First-principles data

crystal, space group, functional, result
tetragonal CaTaNbIr2, I-4m2, DFT-r2SCAN, mean Bader basin volume (Ca) 13.8 Å³; mean Bader basin volume (Ta) 16.4 Å³; mean Bader basin volume (Nb) 15.6 Å³; mean Bader basin volume (Ir) 28.6 Å³
Pd4GaAs, Pnma, DFT-r2SCAN, mean Bader basin volume (Pd) 16.2 Å³; mean Bader basin volume (Ga) 12.1 Å³; mean Bader basin volume (As) 14.1 Å³
tetragonal Co4Ge5, P-4c2, DFT-r2SCAN, mean Bader basin volume (Co) 12.0 Å³; mean Bader basin volume (Ge) 15.1 Å³
Tl4BiCl7, C2/m, r²SCAN+rVV10, mean Bader basin volume (Tl) 31.8 Å³; mean Bader basin volume (Bi) 19.6 Å³; mean Bader basin volume (Cl) 31.2 Å³
monoclinic Sc4NS, C2/m, DFT-r2SCAN, mean Bader basin volume (Sc) 17.4 Å³; mean Bader basin volume (N) 15.8 Å³; mean Bader basin volume (S) 25.2 Å³
monoclinic BaFe(AsO4)2, C2/m, r²SCAN+U, mean Bader basin volume (Ba) 25.0 Å³; mean Bader basin volume (Fe) 6.8 Å³; mean Bader basin volume (As) 7.9 Å³; mean Bader basin volume (O) 15.1 Å³
monoclinic Ta2MnPd8, C2/m, DFT-r2SCAN, mean Bader basin volume (Ta) 12.9 Å³; mean Bader basin volume (Mn) 11.6 Å³; mean Bader basin volume (Pd) 16.5 Å³
tetragonal Ag3Au12Al, P4/mmm, DFT-r2SCAN, mean Bader basin volume (Ag) 15.2 Å³; mean Bader basin volume (Au) 18.5 Å³; mean Bader basin volume (Al) 8.0 Å³
monoclinic Tl2Ba3I8, C2/m, r²SCAN+rVV10, mean Bader basin volume (Tl) 34.6 Å³; mean Bader basin volume (Ba) 29.6 Å³; mean Bader basin volume (I) 58.7 Å³
La8IrIn3, P63mc, DFT-r2SCAN, mean Bader basin volume (La) 27.8 Å³; mean Bader basin volume (Ir) 35.4 Å³; mean Bader basin volume (In) 42.2 Å³
trigonal Y2Ag6Al, P-3m1, DFT-r2SCAN, mean Bader basin volume (Y) 16.7 Å³; mean Bader basin volume (Ag) 22.6 Å³; mean Bader basin volume (Al) 12.6 Å³
orthorhombic YRhGa, Pnma, DFT-r2SCAN, mean Bader basin volume (Y) 15.1 Å³; mean Bader basin volume (Rh) 24.1 Å³; mean Bader basin volume (Ga) 17.2 Å³
orthorhombic BaBi2O6, Fddd, DFT-r2SCAN, mean Bader basin volume (Ba) 26.4 Å³; mean Bader basin volume (Bi) 13.2 Å³; mean Bader basin volume (O) 17.1 Å³
monoclinic Rb3KU2Se6, C2/m, r²SCAN+rVV10, mean Bader basin volume (Rb) 29.4 Å³; mean Bader basin volume (K) 20.9 Å³; mean Bader basin volume (U) 21.6 Å³; mean Bader basin volume (Se) 40.0 Å³
Ba2Au3Al4Sn, P-4m2, DFT-r2SCAN, mean Bader basin volume (Ba) 25.6 Å³; mean Bader basin volume (Au) 34.4 Å³; mean Bader basin volume (Al) 12.2 Å³; mean Bader basin volume (Sn) 30.6 Å³
orthorhombic MgB4, Pnma, DFT-r2SCAN, mean Bader basin volume (Mg) 5.5 Å³; mean Bader basin volume (B) 9.7 Å³